Calculated properties

With r2SCAN+rVV10, we obtain for In₂GaBi (space group P4/mmm) a Fermi-level DOS projected onto In 5s orbitals (per eV per In atom) of 0.16, a Fermi-level DOS projected onto In 5p orbitals (per eV per In atom) of 0.23, a Fermi-level DOS projected onto Ga 4s orbitals (per eV per Ga atom) of 0.16, a Fermi-level DOS projected onto Ga 4p orbitals (per eV per Ga atom) of 0.26, a Fermi-level DOS projected onto Bi 6s orbitals (per eV per Bi atom) of 0.037 and a Fermi-level DOS projected onto Bi 6p orbitals (per eV per Bi atom) of 0.62.
With r2SCAN+rVV10, we obtain for Ca₂RhP (space group R3m) a Fermi-level DOS projected onto Ca 3d orbitals (per eV per Ca atom) of 0.34, a Fermi-level DOS projected onto Rh 4d orbitals (per eV per Rh atom) of 0.65 and a Fermi-level DOS projected onto P 3p orbitals (per eV per P atom) of 0.56.
Calculations on Zr₄Rh₃Ir (space group I4/mmm) with r²SCAN yield a Fermi-level DOS projected onto Zr 4d orbitals (per eV per Zr atom) of 0.81, a Fermi-level DOS projected onto Rh 4d orbitals (per eV per Rh atom) of 0.66 and a Fermi-level DOS projected onto Ir 5d orbitals (per eV per Ir atom) of 0.52.
Calculations on AgZnAl₂ (space group R-3m) with r²SCAN yield a Fermi-level DOS projected onto Ag 4d orbitals (per eV per Ag atom) of 0.051, a Fermi-level DOS projected onto Zn 3d orbitals (per eV per Zn atom) of 0.010 and a Fermi-level DOS projected onto Al 3p orbitals (per eV per Al atom) of 0.24.
Calculations on SrCaMgGa (space group F-43m) with r²SCAN yield a Fermi-level DOS projected onto Sr 4d orbitals (per eV per Sr atom) of 0.58, a Fermi-level DOS projected onto Ca 3d orbitals (per eV per Ca atom) of 0.49, a Fermi-level DOS projected onto Ga 4s orbitals (per eV per Ga atom) of 0.023 and a Fermi-level DOS projected onto Ga 4p orbitals (per eV per Ga atom) of 0.79.
Calculations on Sn₂SbTe (space group I4₁/amd) with r2SCAN+rVV10 yield a Fermi-level DOS projected onto Sn 5s orbitals (per eV per Sn atom) of 0.14, a Fermi-level DOS projected onto Sn 5p orbitals (per eV per Sn atom) of 0.20, a Fermi-level DOS projected onto Sb 5s orbitals (per eV per Sb atom) of 0.024, a Fermi-level DOS projected onto Sb 5p orbitals (per eV per Sb atom) of 0.44, a Fermi-level DOS projected onto Te 5s orbitals (per eV per Te atom) of 0.015 and a Fermi-level DOS projected onto Te 5p orbitals (per eV per Te atom) of 0.28.
With r2SCAN+rVV10, we obtain for Ba₂Pd₄Bi₃Sb (space group P-4m2) a Fermi-level DOS projected onto Ba 5d orbitals (per eV per Ba atom) of 0.48, a Fermi-level DOS projected onto Pd 4d orbitals (per eV per Pd atom) of 0.32, a Fermi-level DOS projected onto Bi 6s orbitals (per eV per Bi atom) of 0.029, a Fermi-level DOS projected onto Bi 6p orbitals (per eV per Bi atom) of 0.64, a Fermi-level DOS projected onto Sb 5s orbitals (per eV per Sb atom) of 0.085 and a Fermi-level DOS projected onto Sb 5p orbitals (per eV per Sb atom) of 0.35.
Calculations on SrHfTe₃ (space group Pnma) with r2SCAN+rVV10 yield a Fermi-level DOS projected onto Sr 4d orbitals (per eV per Sr atom) of 0.010, a Fermi-level DOS projected onto Hf 5d orbitals (per eV per Hf atom) of 0.048, a Fermi-level DOS projected onto Te 5s orbitals (per eV per Te atom) of 0.00 and a Fermi-level DOS projected onto Te 5p orbitals (per eV per Te atom) of 0.021.
With r²SCAN, we obtain for ScHf₃Co₄ (space group Pmmm) a Fermi-level DOS projected onto Sc 3d orbitals (per eV per Sc atom) of 0.32, a Fermi-level DOS projected onto Hf 5d orbitals (per eV per Hf atom) of 0.45 and a Fermi-level DOS projected onto Co 3d orbitals (per eV per Co atom) of 0.16.
With r²SCAN, we obtain for Hf₂MnFe (space group Fm-3m) a Fermi-level DOS projected onto Hf 5d orbitals (per eV per Hf atom) of 0.76, a Fermi-level DOS projected onto Mn 3d orbitals (per eV per Mn atom) of 1.25 and a Fermi-level DOS projected onto Fe 3d orbitals (per eV per Fe atom) of 0.59.
With r²SCAN, we obtain for LaRh₄Se₈ (space group R-3m) a Fermi-level DOS projected onto La 5d orbitals (per eV per La atom) of 0.055, a Fermi-level DOS projected onto La 4f orbitals (per eV per La atom) of 0.087, a Fermi-level DOS projected onto Rh 4d orbitals (per eV per Rh atom) of 0.72 and a Fermi-level DOS projected onto Se 4p orbitals (per eV per Se atom) of 0.69.
With r²SCAN, we obtain for MgAu₇ (space group I4/mmm) a Fermi-level DOS projected onto Au 5d orbitals (per eV per Au atom) of 0.076.
With r²SCAN, we obtain for Ti₃GaN (space group Pm-3m) a Fermi-level DOS projected onto Ti 3d orbitals (per eV per Ti atom) of 1.25, a Fermi-level DOS projected onto Ga 4s orbitals (per eV per Ga atom) of 0.004, a Fermi-level DOS projected onto Ga 4p orbitals (per eV per Ga atom) of 0.083 and a Fermi-level DOS projected onto N 2p orbitals (per eV per N atom) of 0.085.
Calculations on NiPt₃ (space group Pnma) with r²SCAN yield a Fermi-level DOS projected onto Ni 3d orbitals (per eV per Ni atom) of 1.04 and a Fermi-level DOS projected onto Pt 5d orbitals (per eV per Pt atom) of 0.83.
Calculations on Y2Cu4AuGa3 (space group P-4m2) with r²SCAN yield a Fermi-level DOS projected onto Y 4d orbitals (per eV per Y atom) of 0.94, a Fermi-level DOS projected onto Cu 3d orbitals (per eV per Cu atom) of 0.14, a Fermi-level DOS projected onto Au 5d orbitals (per eV per Au atom) of 0.12, a Fermi-level DOS projected onto Ga 4s orbitals (per eV per Ga atom) of 0.042 and a Fermi-level DOS projected onto Ga 4p orbitals (per eV per Ga atom) of 0.66.
Calculations on ScMgGe₂ (space group P4/mmm) with r²SCAN yield a Fermi-level DOS projected onto Sc 3d orbitals (per eV per Sc atom) of 0.75, a Fermi-level DOS projected onto Ge 4s orbitals (per eV per Ge atom) of 0.065 and a Fermi-level DOS projected onto Ge 4p orbitals (per eV per Ge atom) of 0.42.
With r²SCAN, we obtain for La3Pd4 (space group R-3) a Fermi-level DOS projected onto La 5d orbitals (per eV per La atom) of 0.87, a Fermi-level DOS projected onto La 4f orbitals (per eV per La atom) of 0.083 and a Fermi-level DOS projected onto Pd 4d orbitals (per eV per Pd atom) of 0.10.
Calculations on BaMgPt₂Ga (space group I-4m2) with r²SCAN yield a Fermi-level DOS projected onto Ba 5d orbitals (per eV per Ba atom) of 0.49, a Fermi-level DOS projected onto Pt 5d orbitals (per eV per Pt atom) of 0.24, a Fermi-level DOS projected onto Ga 4s orbitals (per eV per Ga atom) of 0.079 and a Fermi-level DOS projected onto Ga 4p orbitals (per eV per Ga atom) of 0.64.
Calculations on Sc₃Ni₄Zn (space group R-3m) with r²SCAN yield a Fermi-level DOS projected onto Sc 3d orbitals (per eV per Sc atom) of 0.59, a Fermi-level DOS projected onto Ni 3d orbitals (per eV per Ni atom) of 0.50 and a Fermi-level DOS projected onto Zn 3d orbitals (per eV per Zn atom) of 0.010.
With r²SCAN, we obtain for ZrNbW₆ (space group P4/mmm) a Fermi-level DOS projected onto Zr 4d orbitals (per eV per Zr atom) of 0.39, a Fermi-level DOS projected onto Nb 4d orbitals (per eV per Nb atom) of 0.33 and a Fermi-level DOS projected onto W 5d orbitals (per eV per W atom) of 0.40.
With r²SCAN, we obtain for Sr₆Au₂P (space group Pnnm) a Fermi-level DOS projected onto Sr 4d orbitals (per eV per Sr atom) of 0.54, a Fermi-level DOS projected onto Au 5d orbitals (per eV per Au atom) of 0.018 and a Fermi-level DOS projected onto P 3p orbitals (per eV per P atom) of 0.31.
Calculations on Pd6Au5Bi (space group Immm) with r²SCAN yield a Fermi-level DOS projected onto Pd 4d orbitals (per eV per Pd atom) of 0.26, a Fermi-level DOS projected onto Au 5d orbitals (per eV per Au atom) of 0.11, a Fermi-level DOS projected onto Bi 6s orbitals (per eV per Bi atom) of 0.11 and a Fermi-level DOS projected onto Bi 6p orbitals (per eV per Bi atom) of 0.38.
With r²SCAN, we obtain for V₆InSi (space group Pm-3) a Fermi-level DOS projected onto V 3d orbitals (per eV per V atom) of 1.55, a Fermi-level DOS projected onto In 5s orbitals (per eV per In atom) of 0.024, a Fermi-level DOS projected onto In 5p orbitals (per eV per In atom) of 0.35 and a Fermi-level DOS projected onto Si 3p orbitals (per eV per Si atom) of 0.19.
Calculations on Bi2In3S7 (space group Cmc21) with r2SCAN+rVV10 yield a Fermi-level DOS projected onto Bi 6s orbitals (per eV per Bi atom) of 0.005, a Fermi-level DOS projected onto Bi 6p orbitals (per eV per Bi atom) of 0.22, a Fermi-level DOS projected onto In 5s orbitals (per eV per In atom) of 0.41, a Fermi-level DOS projected onto In 5p orbitals (per eV per In atom) of 0.086 and a Fermi-level DOS projected onto S 3p orbitals (per eV per S atom) of 0.17.
With r²SCAN, we obtain for Sc4Co3Ga (space group P4/mmm) a Fermi-level DOS projected onto Sc 3d orbitals (per eV per Sc atom) of 0.51, a Fermi-level DOS projected onto Co 3d orbitals (per eV per Co atom) of 0.28, a Fermi-level DOS projected onto Ga 4s orbitals (per eV per Ga atom) of 0.014 and a Fermi-level DOS projected onto Ga 4p orbitals (per eV per Ga atom) of 0.39.
With r²SCAN, we obtain for SrScAl₄ (space group F-43m) a Fermi-level DOS projected onto Sr 4d orbitals (per eV per Sr atom) of 0.50, a Fermi-level DOS projected onto Sc 3d orbitals (per eV per Sc atom) of 1.06 and a Fermi-level DOS projected onto Al 3p orbitals (per eV per Al atom) of 0.30.
With r²SCAN, we obtain for Y₃Ni₃Ga₈ (space group C2/m) a Fermi-level DOS projected onto Y 4d orbitals (per eV per Y atom) of 0.51, a Fermi-level DOS projected onto Ni 3d orbitals (per eV per Ni atom) of 0.44, a Fermi-level DOS projected onto Ga 4s orbitals (per eV per Ga atom) of 0.032 and a Fermi-level DOS projected onto Ga 4p orbitals (per eV per Ga atom) of 0.22.
With r²SCAN, we obtain for SrCuGe (space group Imm2) a Fermi-level DOS projected onto Sr 4d orbitals (per eV per Sr atom) of 0.26, a Fermi-level DOS projected onto Cu 3d orbitals (per eV per Cu atom) of 0.080, a Fermi-level DOS projected onto Ge 4s orbitals (per eV per Ge atom) of 0.034 and a Fermi-level DOS projected onto Ge 4p orbitals (per eV per Ge atom) of 0.45.
With r²SCAN, we obtain for MgNi₂Sn₄ (space group R-3m) a Fermi-level DOS projected onto Ni 3d orbitals (per eV per Ni atom) of 0.31, a Fermi-level DOS projected onto Sn 5s orbitals (per eV per Sn atom) of 0.062 and a Fermi-level DOS projected onto Sn 5p orbitals (per eV per Sn atom) of 0.31.
Calculations on Sr3Rh7Ga2 (space group R-3m) with r²SCAN yield a Fermi-level DOS projected onto Sr 4d orbitals (per eV per Sr atom) of 0.10, a Fermi-level DOS projected onto Rh 4d orbitals (per eV per Rh atom) of 0.49, a Fermi-level DOS projected onto Ga 4s orbitals (per eV per Ga atom) of 0.025 and a Fermi-level DOS projected onto Ga 4p orbitals (per eV per Ga atom) of 0.12.
With r²SCAN, we obtain for PbYbCuSe₃ (space group Pnma) a Fermi-level DOS projected onto Pb 6s orbitals (per eV per Pb atom) of 0.038, a Fermi-level DOS projected onto Pb 6p orbitals (per eV per Pb atom) of 0.050, a Fermi-level DOS projected onto Yb 5d orbitals (per eV per Yb atom) of 0.060, a Fermi-level DOS projected onto Yb 4f orbitals (per eV per Yb atom) of 2.27, a Fermi-level DOS projected onto Cu 3d orbitals (per eV per Cu atom) of 0.48 and a Fermi-level DOS projected onto Se 4p orbitals (per eV per Se atom) of 0.40.
Calculations on Na₂Cr₃Te₂Se₄ (space group C2/m) with r²SCAN yield a Fermi-level DOS projected onto Cr 3d orbitals (per eV per Cr atom) of 0.17, a Fermi-level DOS projected onto Te 5s orbitals (per eV per Te atom) of 0.002, a Fermi-level DOS projected onto Te 5p orbitals (per eV per Te atom) of 0.53 and a Fermi-level DOS projected onto Se 4p orbitals (per eV per Se atom) of 0.28.